Calculated properties

At the DFT (PBEsol) level, the neutral Ta vacancy (Vac_Ta) in TaVO5 (space group Pmc2_1) (supercell size: 28 atoms, reference: pure elements) shows a formation energy of 16.78 eV.
At the MS1 level, the AuAg2In(100) surface (space group I-4m2) (8.3 Å slab) (remark: doubtful) shows a work function Φ of 4.25 eV.